Q: What does r2SCAN give for Sr3Ge2Si2 in C2/m?
A: The optical absorption per unit volume of a small spherical particle in water between 400 and 700 nm is 14 μm²/μm³ and the optical absorption per unit volume of a small spherical particle in water between 700 and 1350 nm is 6.6 μm²/μm³.

Task: estimate the r2SCAN result for BaRhIn in P21/c.
Answer: optical absorption per unit volume of a small spherical particle in water between 400 and 700 nm 23 μm²/μm³ and optical absorption per unit volume of a small spherical particle in water between 700 and 1350 nm 7.2 μm²/μm³